Relaxed structures from a DFT study of the reaction Mg (adatom) + Ga (top layer) → Mg (top layer) + Ga (adatom) (incorporation of an adatom) on clean GaSb(110)

They can include metastable forms and reference structures, such as a clean host or a free molecule. Learned potentials proposed many of the starting structures, and made any amorphous part.

A slab (Ga30H12MgSb30), relaxed in r2SCAN+rVV10 with the first 24 atoms held:
73
Lattice="12.9505 0 0 0 12.2098 0 0 0 25" pbc="T T F"
H 2.158 3.586 6
H 6.475 3.586 6
H 10.792 3.586 6
H 2.158 9.691 6
H 6.475 9.691 6
H 10.792 9.691 6
H 0 0.906 6.123
H 4.317 0.906 6.123
H 8.634 0.906 6.123
H 0 7.011 6.123
H 4.317 7.011 6.123
H 8.634 7.011 6.123
Ga 0 0 7.404
Ga 4.317 0 7.404
Ga 8.634 0 7.404
Sb 2.158 4.579 7.404
Sb 6.475 4.579 7.404
Sb 10.792 4.579 7.404
Ga 0 6.105 7.404
Ga 4.317 6.105 7.404
Ga 8.634 6.105 7.404
Sb 2.158 10.684 7.404
Sb 6.475 10.684 7.404
Sb 10.792 10.684 7.404
Ga 2.158 2.979 9.528
Ga 6.463 2.972 9.521
Ga 10.804 2.972 9.521
Ga 2.159 9.079 9.52
Ga 6.475 9.072 9.511
Ga 10.792 9.072 9.511
Sb 0.006 1.442 9.58
Sb 4.31 1.442 9.58
Sb 8.633 1.461 9.562
Sb 0.005 7.549 9.583
Sb 4.312 7.549 9.583
Sb 8.633 7.55 9.564
Sb 2.158 4.459 11.738
Sb 6.458 4.475 11.708
Sb 10.809 4.475 11.708
Ga 0.007 6.014 11.722
Ga 4.31 6.014 11.722
Ga 8.634 5.978 11.658
Sb 2.158 10.58 11.72
Sb 6.484 10.59 11.692
Sb 10.783 10.59 11.692
Ga 4.32 12.111 11.715
Ga 8.633 12.141 11.691
Ga 12.946 12.111 11.714
Sb 8.633 1.586 13.78
Ga 6.558 9.025 13.84
Ga 10.709 9.025 13.841
Sb 4.358 1.458 13.868
Sb 12.908 1.457 13.869
Sb 8.633 7.389 13.856
Sb 4.339 7.548 13.887
Sb 12.928 7.548 13.888
Ga 2.158 9.054 13.907
Ga 2.158 2.959 13.966
Ga 6.47 3.113 14.01
Ga 10.797 3.113 14.011
Ga 8.634 11.82 15.425
Ga 0.072 11.656 15.536
Ga 4.244 11.656 15.535
Ga 4.345 5.54 15.589
Ga 12.922 5.54 15.589
Ga 8.633 6.014 16.209
Sb 6.542 10.443 16.165
Sb 10.725 10.443 16.167
Sb 2.158 4.262 16.29
Sb 2.158 10.281 16.315
Sb 6.531 4.342 16.354
Sb 10.735 4.342 16.353
Mg 8.63 8.494 16.998

A slab (Ga30H12MgSb30), relaxed in r2SCAN+rVV10 with the first 24 atoms held:
73
Lattice="12.9505 0 0 0 12.2098 0 0 0 25" pbc="T T F"
H 2.158 3.586 6
H 6.475 3.586 6
H 10.792 3.586 6
H 2.158 9.691 6
H 6.475 9.691 6
H 10.792 9.691 6
H 0 0.906 6.123
H 4.317 0.906 6.123
H 8.634 0.906 6.123
H 0 7.011 6.123
H 4.317 7.011 6.123
H 8.634 7.011 6.123
Ga 0 0 7.404
Ga 4.317 0 7.404
Ga 8.634 0 7.404
Sb 2.158 4.579 7.404
Sb 6.475 4.579 7.404
Sb 10.792 4.579 7.404
Ga 0 6.105 7.404
Ga 4.317 6.105 7.404
Ga 8.634 6.105 7.404
Sb 2.158 10.684 7.404
Sb 6.475 10.684 7.404
Sb 10.792 10.684 7.404
Ga 2.154 2.979 9.527
Ga 6.478 2.984 9.539
Ga 10.794 2.987 9.527
Ga 2.154 9.066 9.511
Ga 6.479 9.067 9.509
Ga 10.792 9.069 9.513
Sb 12.942 1.447 9.578
Sb 4.316 1.453 9.564
Sb 8.643 1.453 9.57
Sb 8.637 7.545 9.581
Sb 12.946 7.546 9.578
Sb 4.319 7.553 9.57
Ga 4.308 12.032 11.619
Sb 2.178 4.529 11.69
Sb 6.461 4.51 11.724
Sb 10.789 4.496 11.723
Ga 0.002 6.026 11.725
Ga 8.624 6.028 11.731
Sb 10.792 10.513 11.738
Sb 2.121 10.558 11.707
Sb 6.508 10.574 11.693
Ga 8.666 12.09 11.67
Ga 12.921 12.094 11.692
Ga 4.326 6.099 11.754
Sb 4.327 1.453 13.697
Sb 8.629 1.433 13.793
Sb 0.007 1.453 13.817
Ga 2.164 3.006 13.862
Ga 6.485 2.993 13.922
Ga 10.783 2.963 13.905
Sb 0.049 7.526 13.924
Sb 8.571 7.521 13.929
Sb 4.331 7.624 13.905
Ga 10.783 9.021 13.994
Ga 2.195 9.156 13.981
Ga 6.452 9.175 13.958
Ga 8.641 11.696 15.527
Ga 12.938 11.694 15.53
Ga 8.584 5.446 15.578
Ga 12.817 5.456 15.556
Ga 4.329 11.895 15.659
Mg 4.453 5.621 15.751
Sb 2.119 4.219 16.249
Sb 10.725 4.134 16.326
Sb 10.789 10.392 16.291
Sb 2.176 10.491 16.311
Sb 6.46 10.479 16.305
Sb 6.559 3.966 16.402
Ga 3.925 2.131 16.775

A slab (Ga30H12MgSb30), relaxed in r2SCAN+rVV10 with the first 24 atoms held:
73
Lattice="12.9505 0 0 0 12.2098 0 0 0 25" pbc="T T F"
H 2.158 3.586 6
H 6.475 3.586 6
H 10.792 3.586 6
H 2.158 9.691 6
H 6.475 9.691 6
H 10.792 9.691 6
H 0 0.906 6.123
H 4.317 0.906 6.123
H 8.634 0.906 6.123
H 0 7.011 6.123
H 4.317 7.011 6.123
H 8.634 7.011 6.123
Ga 0 0 7.404
Ga 4.317 0 7.404
Ga 8.634 0 7.404
Sb 2.158 4.579 7.404
Sb 6.475 4.579 7.404
Sb 10.792 4.579 7.404
Ga 0 6.105 7.404
Ga 4.317 6.105 7.404
Ga 8.634 6.105 7.404
Sb 2.158 10.684 7.404
Sb 6.475 10.684 7.404
Sb 10.792 10.684 7.404
Ga 2.156 2.99 9.54
Ga 6.474 2.977 9.526
Ga 10.799 2.984 9.523
Ga 2.163 9.068 9.514
Ga 6.467 9.058 9.497
Ga 10.794 9.058 9.506
Sb 0 1.446 9.578
Sb 4.31 1.459 9.565
Sb 8.644 1.461 9.558
Sb 0.006 7.548 9.571
Sb 4.315 7.536 9.589
Sb 8.63 7.543 9.583
Sb 6.483 10.651 11.619
Sb 2.162 4.493 11.747
Sb 6.464 4.463 11.728
Sb 10.804 4.49 11.719
Ga 0.01 6.028 11.711
Ga 8.618 5.987 11.712
Sb 10.791 10.525 11.712
Sb 2.153 10.566 11.706
Ga 4.285 12.133 11.691
Ga 8.683 12.112 11.661
Ga 12.931 12.078 11.683
Ga 4.33 6.035 11.754
Sb 0.003 1.425 13.805
Sb 4.284 1.504 13.811
Sb 8.655 1.463 13.778
Ga 6.45 9.225 13.822
Ga 10.818 2.985 13.925
Sb 0.025 7.537 13.888
Sb 4.349 7.589 13.915
Sb 8.594 7.554 13.886
Ga 2.109 3.025 13.992
Ga 6.49 2.975 13.953
Ga 2.175 9.118 13.953
Ga 10.801 9.074 13.976
Ga 8.666 5.423 15.504
Ga 4.254 11.725 15.481
Ga 8.693 11.713 15.482
Ga 12.944 11.681 15.53
Ga 0.024 5.509 15.559
Mg 4.219 5.419 15.7
Ga 6.504 7.374 16.234
Sb 6.472 10.509 16.209
Sb 6.59 4.094 16.335
Sb 10.825 4.236 16.285
Sb 2.154 10.4 16.3
Sb 10.791 10.383 16.308
Sb 1.97 4.051 16.42

A slab (Ga30H12MgSb30), relaxed in r2SCAN+rVV10 with the first 24 atoms held:
73
Lattice="12.9505 0 0 0 12.2098 0 0 0 25" pbc="T T F"
H 2.158 3.586 6
H 6.475 3.586 6
H 10.792 3.586 6
H 2.158 9.691 6
H 6.475 9.691 6
H 10.792 9.691 6
H 0 0.906 6.123
H 4.317 0.906 6.123
H 8.634 0.906 6.123
H 0 7.011 6.123
H 4.317 7.011 6.123
H 8.634 7.011 6.123
Ga 0 0 7.404
Ga 4.317 0 7.404
Ga 8.634 0 7.404
Sb 2.158 4.579 7.404
Sb 6.475 4.579 7.404
Sb 10.792 4.579 7.404
Ga 0 6.105 7.404
Ga 4.317 6.105 7.404
Ga 8.634 6.105 7.404
Sb 2.158 10.684 7.404
Sb 6.475 10.684 7.404
Sb 10.792 10.684 7.404
Ga 2.161 2.995 9.544
Ga 6.468 2.976 9.527
Ga 10.798 2.97 9.509
Ga 2.164 9.083 9.521
Ga 6.454 9.069 9.512
Ga 10.806 9.056 9.505
Sb 0.01 1.448 9.576
Sb 4.305 1.447 9.581
Sb 8.636 1.448 9.565
Sb 0.016 7.547 9.58
Sb 4.306 7.542 9.581
Sb 8.628 7.564 9.563
Ga 8.648 12.002 11.6
Sb 6.46 4.528 11.692
Sb 10.798 4.523 11.665
Ga 0.018 6.029 11.73
Ga 8.629 6.047 11.703
Sb 2.148 10.543 11.739
Sb 10.827 10.522 11.712
Sb 6.442 10.572 11.7
Ga -0.001 12.09 11.683
Ga 4.291 12.114 11.712
Sb 2.178 4.501 11.752
Ga 4.315 6.088 11.772
Sb 8.642 1.39 13.678
Sb 12.946 1.44 13.809
Sb 4.311 1.476 13.849
Ga 6.519 2.959 13.829
Ga 10.767 2.957 13.792
Sb 8.603 7.673 13.818
Sb 12.939 7.495 13.947
Ga 2.131 3 13.973
Sb 4.362 7.532 13.981
Ga 2.188 9.041 13.974
Ga 10.815 9.138 14.016
Ga 6.42 9.202 13.986
Ga 8.637 5.659 15.432
Ga 0.017 11.694 15.541
Ga 0.105 5.419 15.606
Ga 4.33 11.703 15.552
Mg 4.21 5.444 15.802
Ga 8.679 11.998 15.801
Sb 6.708 4.14 16.246
Sb 10.693 4.272 16.154
Sb 2.172 10.4 16.282
Sb 6.528 10.515 16.319
Sb 10.788 10.477 16.324
Sb 2.014 3.938 16.466
Ga 8.671 2.194 16.762

A slab (Ga30H12MgSb30), relaxed in r2SCAN+rVV10 with the first 24 atoms held:
73
Lattice="12.9505 0 0 0 12.2098 0 0 0 25" pbc="T T F"
H 2.158 3.586 6
H 6.475 3.586 6
H 10.792 3.586 6
H 2.158 9.691 6
H 6.475 9.691 6
H 10.792 9.691 6
H 0 0.906 6.123
H 4.317 0.906 6.123
H 8.634 0.906 6.123
H 0 7.011 6.123
H 4.317 7.011 6.123
H 8.634 7.011 6.123
Ga 0 0 7.404
Ga 4.317 0 7.404
Ga 8.634 0 7.404
Sb 2.158 4.579 7.404
Sb 6.475 4.579 7.404
Sb 10.792 4.579 7.404
Ga 0 6.105 7.404
Ga 4.317 6.105 7.404
Ga 8.634 6.105 7.404
Sb 2.158 10.684 7.404
Sb 6.475 10.684 7.404
Sb 10.792 10.684 7.404
Ga 2.171 2.977 9.53
Ga 6.473 2.994 9.542
Ga 10.78 2.973 9.518
Ga 2.171 9.068 9.508
Ga 6.469 9.082 9.52
Ga 10.786 9.055 9.501
Sb 4.327 1.453 9.575
Sb 8.625 1.454 9.571
Sb 12.948 1.466 9.558
Sb 0.005 7.544 9.572
Sb 4.326 7.538 9.586
Sb 8.62 7.541 9.584
Ga 0.007 5.909 11.631
Sb 2.208 4.462 11.738
Sb 10.756 4.457 11.723
Ga 8.607 6.002 11.72
Sb 2.155 10.629 11.657
Sb 6.482 10.605 11.704
Sb 10.79 10.581 11.668
Ga 4.322 12.144 11.719
Ga 8.649 12.121 11.693
Ga 12.932 12.136 11.678
Sb 6.459 4.446 11.775
Ga 4.333 6.054 11.759
Sb 0.023 7.519 13.732
Sb 0.004 1.552 13.776
Ga 10.796 9.039 13.829
Ga 2.178 9.08 13.792
Sb 8.662 1.421 13.866
Sb 4.286 1.457 13.903
Sb 4.307 7.541 13.929
Sb 8.607 7.533 13.879
Ga 6.441 9.072 13.874
Ga 10.778 3.055 14.009
Ga 6.493 2.979 14.058
Ga 2.155 3.097 14.056
Ga 12.94 11.785 15.425
Ga 4.387 11.615 15.538
Ga 8.579 11.605 15.532
Ga 8.6 5.526 15.59
Ga 0.019 5.696 15.684
Mg 4.352 5.514 15.819
Sb 2.065 10.394 16.165
Sb 10.885 10.368 16.185
Sb 10.806 4.373 16.336
Sb 6.481 10.249 16.31
Sb 6.632 4.094 16.435
Sb 2.002 4.207 16.442
Ga 0.055 8.234 16.774

A slab (Ga30H12MgSb30), relaxed in r2SCAN+rVV10 with the first 24 atoms held:
73
Lattice="12.9505 0 0 0 12.2098 0 0 0 25" pbc="T T F"
H 2.158 3.586 6
H 6.475 3.586 6
H 10.792 3.586 6
H 2.158 9.691 6
H 6.475 9.691 6
H 10.792 9.691 6
H 0 0.906 6.123
H 4.317 0.906 6.123
H 8.634 0.906 6.123
H 0 7.011 6.123
H 4.317 7.011 6.123
H 8.634 7.011 6.123
Ga 0 0 7.404
Ga 4.317 0 7.404
Ga 8.634 0 7.404
Sb 2.158 4.579 7.404
Sb 6.475 4.579 7.404
Sb 10.792 4.579 7.404
Ga 0 6.105 7.404
Ga 4.317 6.105 7.404
Ga 8.634 6.105 7.404
Sb 2.158 10.684 7.404
Sb 6.475 10.684 7.404
Sb 10.792 10.684 7.404
Ga 2.151 2.98 9.532
Ga 6.482 2.981 9.532
Ga 10.792 2.987 9.526
Ga 2.159 9.067 9.508
Ga 6.474 9.067 9.509
Ga 10.792 9.065 9.509
Sb 4.317 1.464 9.561
Sb 8.643 1.454 9.57
Sb 12.941 1.454 9.57
Sb 4.316 7.539 9.584
Sb 8.636 7.543 9.581
Sb 12.948 7.543 9.581
Sb 2.138 4.47 11.738
Sb 6.495 4.47 11.738
Sb 10.792 4.456 11.742
Ga 4.316 5.977 11.704
Ga 8.642 6.011 11.72
Ga 12.941 6.011 11.72
Sb 2.152 10.615 11.664
Sb 6.481 10.615 11.664
Sb 10.792 10.55 11.709
Ga 4.317 12.146 11.691
Ga 8.658 12.109 11.685
Ga 12.926 12.109 11.685
Sb 0.017 1.427 13.842
Sb 8.615 1.426 13.842
Sb 4.316 1.578 13.784
Sb 4.317 7.54 13.843
Ga 2.187 9.09 13.824
Ga 6.445 9.091 13.825
Sb 0.026 7.537 13.887
Sb 8.605 7.537 13.887
Ga 10.791 9.042 13.919
Ga 10.791 2.962 13.983
Ga 2.121 3.065 14.029
Ga 6.512 3.064 14.027
Ga 4.317 11.809 15.429
Ga 8.701 11.642 15.534
Ga 12.879 11.643 15.533
Ga 0.011 5.517 15.578
Ga 8.622 5.516 15.577
Mg 4.319 5.545 15.827
Sb 2.226 10.434 16.175
Sb 6.404 10.431 16.179
Sb 10.792 4.276 16.3
Sb 10.79 10.274 16.32
Sb 2.019 4.144 16.428
Sb 6.616 4.141 16.428
Ga 4.307 8.354 16.87

A slab (Ga30H12MgSb30), relaxed in r2SCAN+rVV10 with the first 24 atoms held:
73
Lattice="12.9505 0 0 0 12.2098 0 0 0 25" pbc="T T F"
H 2.158 3.586 6
H 6.475 3.586 6
H 10.792 3.586 6
H 2.158 9.691 6
H 6.475 9.691 6
H 10.792 9.691 6
H 0 0.906 6.123
H 4.317 0.906 6.123
H 8.634 0.906 6.123
H 0 7.011 6.123
H 4.317 7.011 6.123
H 8.634 7.011 6.123
Ga 0 0 7.404
Ga 4.317 0 7.404
Ga 8.634 0 7.404
Sb 2.158 4.579 7.404
Sb 6.475 4.579 7.404
Sb 10.792 4.579 7.404
Ga 0 6.105 7.404
Ga 4.317 6.105 7.404
Ga 8.634 6.105 7.404
Sb 2.158 10.684 7.404
Sb 6.475 10.684 7.404
Sb 10.792 10.684 7.404
Ga 2.151 2.987 9.537
Ga 6.482 2.987 9.537
Ga 10.792 2.985 9.527
Ga 2.164 9.065 9.505
Ga 6.469 9.065 9.505
Ga 10.792 9.06 9.506
Sb 4.316 1.467 9.557
Sb 8.639 1.451 9.572
Sb 12.945 1.451 9.572
Sb 0.001 7.545 9.58
Sb 4.317 7.536 9.583
Sb 8.632 7.545 9.581
Sb 2.156 4.49 11.734
Sb 6.477 4.49 11.734
Sb 10.792 4.479 11.728
Ga 0 6.02 11.724
Ga 4.316 6.038 11.745
Ga 8.633 6.02 11.725
Sb 10.792 10.538 11.71
Sb 2.156 10.599 11.673
Sb 6.477 10.599 11.673
Ga 4.316 12.132 11.67
Ga 8.658 12.094 11.68
Ga 12.926 12.094 11.679
Sb 4.316 1.576 13.749
Sb 0.004 1.451 13.805
Sb 8.628 1.451 13.805
Ga 2.21 9.049 13.821
Ga 6.422 9.049 13.821
Sb 0.023 7.536 13.906
Sb 4.316 7.502 13.93
Sb 8.609 7.536 13.906
Ga 10.791 9.055 13.939
Ga 10.791 2.994 13.959
Ga 2.116 3.06 14.004
Ga 6.515 3.06 14.004
Ga 4.316 11.816 15.388
Ga 8.709 11.722 15.541
Ga 12.873 11.722 15.541
Ga 0.025 5.5 15.587
Ga 8.607 5.5 15.587
Mg 4.316 5.451 15.795
Sb 2.196 10.461 16.139
Sb 6.436 10.46 16.139
Sb 10.791 4.272 16.295
Sb 10.791 10.334 16.322
Sb 2.008 4.081 16.426
Sb 6.624 4.081 16.427
Ga 4.316 10.062 18.169

A slab (Ga30H12MgSb30), relaxed in r2SCAN+rVV10 with the first 24 atoms held:
73
Lattice="12.9505 0 0 0 12.2098 0 0 0 25" pbc="T T F"
H 2.158 3.586 6
H 6.475 3.586 6
H 10.792 3.586 6
H 2.158 9.691 6
H 6.475 9.691 6
H 10.792 9.691 6
H 0 0.906 6.123
H 4.317 0.906 6.123
H 8.634 0.906 6.123
H 0 7.011 6.123
H 4.317 7.011 6.123
H 8.634 7.011 6.123
Ga 0 0 7.404
Ga 4.317 0 7.404
Ga 8.634 0 7.404
Sb 2.158 4.579 7.404
Sb 6.475 4.579 7.404
Sb 10.792 4.579 7.404
Ga 0 6.105 7.404
Ga 4.317 6.105 7.404
Ga 8.634 6.105 7.404
Sb 2.158 10.684 7.404
Sb 6.475 10.684 7.404
Sb 10.792 10.684 7.404
Ga 2.166 2.976 9.528
Ga 6.472 2.995 9.544
Ga 10.786 2.97 9.51
Ga 2.179 9.069 9.512
Ga 6.47 9.083 9.52
Ga 10.778 9.056 9.504
Sb 4.328 1.447 9.581
Sb 8.624 1.448 9.576
Sb 12.948 1.448 9.565
Sb 4.328 7.542 9.581
Sb 8.618 7.546 9.58
Sb 0.006 7.563 9.563
Ga 12.936 12.001 11.598
Sb 2.173 4.527 11.692
Sb 10.786 4.522 11.665
Ga 0.004 6.048 11.704
Ga 8.616 6.028 11.729
Sb 6.485 10.542 11.738
Sb 10.757 10.522 11.711
Sb 2.192 10.572 11.7
Ga 4.343 12.114 11.712
Ga 8.634 12.09 11.683
Sb 6.455 4.501 11.751
Ga 4.318 6.088 11.772
Sb 12.943 1.388 13.676
Sb 8.638 1.44 13.809
Sb 4.323 1.475 13.85
Ga 2.115 2.959 13.829
Ga 10.817 2.956 13.792
Sb 0.03 7.672 13.82
Sb 8.645 7.494 13.946
Ga 6.502 3 13.973
Sb 4.272 7.531 13.981
Ga 6.445 9.041 13.973
Ga 10.769 9.138 14.016
Ga 2.213 9.202 13.987
Ga 12.946 5.657 15.431
Ga 8.617 11.693 15.54
Ga 8.526 5.418 15.605
Ga 4.304 11.7 15.552
Mg 4.422 5.445 15.807
Ga 12.906 11.991 15.795
Sb 1.926 4.139 16.245
Sb 10.89 4.272 16.152
Sb 6.463 10.398 16.281
Sb 2.106 10.511 16.321
Sb 10.795 10.476 16.326
Sb 6.619 3.937 16.467
Ga 12.912 2.191 16.765
